First-principles data

monoclinic Ga2O3, N_O-Ge_Ga associate, charge +1, spin 1/2, on the Ga site with 4 O at a mean 1.84 Å and the O site with 3 Ga at a mean 1.87 Å, about C1 symmetry, nucleus: Ga with 3 O at 1.83 to 1.86 Å and 1 N at 1.91 Å, 1.91 Å from the atom with the most spin; PBEsol on HSE06 geometries; quadrupole coupling eQVzz/h of ⁶⁹Ga: 16.7 MHz; net spin on the atom (in its Voronoi cell): -0.001 electrons
wurtzite GaN in P63mc, Ge on Ga's site next to Mn on Ga's site, charge +1, spin 2, about C1 symmetry, nucleus: Ga with 4 N at 1.93 to 1.95 Å, 3.21 Å from the atom with the most spin; r2SCAN on HSE06 geometries; quadrupole coupling eQVzz/h of ⁶⁹Ga: 2.79 MHz; net spin on the atom (in its Voronoi cell): 0.014 electrons